DFT results

1. Bi2SSeTe (R3m): PBE+D3(BJ) (remark: doubtful: the gap is so narrow that the bands may be inverted) hole mass (harmonic mean over directions) 0.185 m_e
2. Mg2ZnAl2Si3N8 (Pm): r²SCAN hole mass (harmonic mean over directions) 0.992 m_e